Ti-for-Al substitution at the (10-10) 180° domain wall of wurtzite-structure AlN, inversion domain boundary of zigzag IDB* type, charge state +1, wall area per defect 185 Å² by r²SCAN+rVV10 → shortest titanium bond at the most stable domain-wall position 1.90 Å, Bader atomic charge of Ti in the minimum-energy configuration at the domain wall 2.06 e, d_min(Ti) in the preferred domain 1.91 Å, Ti Bader charge in the more stable domain 2.05 e